DFT results

Ti₂TaNbSi₂Ge₂ in Pmm2, orthorhombic (superlattice with a 2 + 2 repeat) was studied in DFT (LDA), where its density of states N(E) averaged over approximately EF ± 0.4 eV equals 0.569 states/eV per atom. cubic BaTiO₃ in Pm-3m, cubic was studied in DFT (PBEsol) (remark: doubtful), where its hole eff. mass (directional harmonic avg.) equals 1.099 m_0. Pt₄GeSi₃ in Pm, monoclinic was studied in DFT (LDA), where its density of states N(E) averaged over approximately EF ± 0.4 eV equals 0.250 states/eV per atom. Within PBE+D3(BJ), an isolated sheet of GaS is found to have a calculated band gap of 2.56 eV. Within DFT (PBEsol), RbLiSe in P4/nmm, tetragonal is found to have a mean atomic volume of 25.8 Å3/atom. Within PET-MAD-S 1.6 (machine-learned potential), Mg₄SiGe in P4/nmm, tetragonal (superlattice with a 2 + 2 repeat) is found to have a G_Hill of 47.54 GPa, an aggregate Young's modulus Y (VRH) of 112.1 GPa, a VRH Poisson's ratio of 0.179, an aggregate compressional wave velocity VP of 6.878 km/s, a transverse elastic wave velocity in the polycrystal of 4.300 km/s and a Debye temperature (elastic) of 508.7 K. ZrScRu₆C₂ in P4/mmm, tetragonal (superlattice with a 2 + 2 repeat) was studied in DFT (PBE), where its heat of formation equals -0.34 eV/atom. An isolated sheet of InS was studied in PBE+D3(BJ), where its electron affinity χ equals 4.50 eV. Within DFT (LDA), an isolated sheet of FeBr₂ (double layer, interlayer rotation 180°, Br over a subsurface Br site) is found to have an E_vac − EF of 5.26 eV. HfBiZn in P4/mmm, tetragonal (superlattice with a 1 + 1 repeat) was studied in PET-OMat-S (machine-learned potential) (remark: doubtful: it relaxed to a cell whose proportions differ from the given one's by over 8%), where its G_Hill equals 14.21 GPa, its aggregate Young's modulus Y (VRH) equals 38.26 GPa, its VRH Poisson's ratio equals 0.346, its aggregate compressional wave velocity VP equals 2.394 km/s, its transverse elastic wave velocity in the polycrystal equals 1.161 km/s and its Debye temperature (elastic) equals 135.1 K. A sheet of InTe (two layers, turned 180°, Te over In) was studied in PBE+D3(BJ), where its valence band maximum below the vacuum level equals 5.05 eV. Within DFT (PBEsol), Mg₂SSe in R3m, rhombohedral is found to have a D_calc of 2.729 g/cm3, a mean NN distance of 2.478 Å, a unit cell dimension a of 4.093 Å, a length of lattice vector c of 20.09 Å and a mean interatomic distance between selenium and its 4 nearest neighbouring atoms of 2.547 Å. Pt₂GeSi in Pmc2₁, orthorhombic was studied in PET-OMAD-S (machine-learned potential), where its heat of formation equals -0.61 eV/atom. Within DFT (LDA), an isolated sheet of WS₂ (two monolayers in the same orientation, sulfur above sulfur) is found to have a calculated minimum direct band gap of 1.996 eV. DyIr₃B₂ in P6/mmm, hexagonal was studied in PET-OMat-S (machine-learned potential), where its mean atomic volume equals 13.5 Å3/atom. Within PBE+D3(BJ), CdHgSSe in R3m, rhombohedral is found to have a heat of formation of -0.39 eV/atom. Within optB88-vdW, NbWMo₆ in Pmmm, orthorhombic (superlattice with a 2 + 2 repeat) is found to have a density of states N(E) averaged over approximately EF ± 0.4 eV of 0.568 states/eV per atom. Within DFT (LDA), PdRuNi2Ge2Si2 in Pm (1 + 1 superlattice) (remark: doubtful: it includes the strain energy of another functional's geometry) is found to have a heat of formation of -0.48 eV/atom. TiGeSi in F222, orthorhombic was studied in DFT (PBE), where its mean atomic volume equals 15.2 Å3/atom. Within DFT (LDA), Ti₂TaNbMo₄ in P2₁/m, monoclinic (superlattice with a 2 + 2 repeat) is found to have a density of states N(E) averaged over approximately EF ± 0.4 eV of 1.036 states/eV per atom. Ni2AgCuSn4 in P2/m was studied in DFT (PBEsol), where its density of states N(E) averaged over approximately EF ± 0.4 eV equals 0.421 states/eV per atom. Within hybrid DFT (HSE06), an isolated sheet of PbBi₂Te₄ (two monolayers in the same orientation, tellurium above tellurium) is found to have a valence band maximum below the vacuum level of 5.62 eV. Within MACE-MPA-0 (machine-learned potential), Ag2CuAuPd2Sn2 in Pm (1 + 1 superlattice) (remark: doubtful: it relaxed to a cell whose proportions differ from the given one's by over 8%) is found to have a Debye temperature (elastic) of 175.3 K. In₂AlGaP₄ in P-4m2, tetragonal (superlattice with a 2 + 2 repeat) was studied in DFT (PBEsol), where its hole eff. mass (directional harmonic avg.) equals 0.209 m_0. Within DFT (PBE), an isolated sheet of ZrSeTe (remark: doubtful) is found to have a valence band maximum below the vacuum level of 5.39 eV. Zn₂C₂Co₃Ni₃ in R-3m, rhombohedral (superlattice with a 1 + 1 repeat) was studied in DFT (r2SCAN), where its calculated band gap equals 0.00 eV. Within PBE+D3(BJ), CuAlO₂ in P3m1, trigonal is found to have a calculated band gap of 0.00 eV. Within DFT (PBE), 4H-ZnS in P63mc is found to have a hole eff. mass (directional harmonic avg.) of 0.399 m_0. As measured, ZnS (phase not stated) has a hole mass of 0.58 m_e. Fe2PtNi in P4/mmm was studied in WC, where its density of states N(E) averaged over approximately EF ± 0.4 eV equals 0.843 states/eV per atom, its spin polarisation in the vicinity of the Fermi level equals -18.35 % and its largest on-site spin moment equals 2.729 Bohr magnetons. MgCdSe₂ in I-42d, tetragonal was studied in DFT (PBEsol), where its hole eff. mass (directional harmonic avg.) equals 0.343 m_0. CoNiGe4 in P4/mmm was studied in revPBE, where its density of states N(E) averaged over approximately EF ± 0.4 eV equals 0.378 states/eV per atom. Within DFT (PBE), TaNbAsP in Pmn2₁, orthorhombic (superlattice with a 2 + 2 repeat) is found to have a calculated band gap of 0.00 eV.